[LAK on r2SCAN geometries] amorphous InGaZnO4 with a low mass density of 5.24 g cm⁻³, Ga atom (neighbours O at 1.78, 1.84, 1.87 and 1.90 Å; nearest metal In at 2.98 Å; 2.31 Å from the defect) at interstitial H (charge +1; as a hydroxyl; nearest metals Ga at 2.3 Å, Zn at 2.6 Å, Zn at 2.8 Å, Ga at 3.3 Å and In at 3.5 Å) (remark: such values missed their lab check; a learned potential made the glass): nuclear quadrupole coupling constant C_Q of ⁷¹Ga = 19.4 MHz, asymmetry parameter η of the electric field gradient tensor = 0.52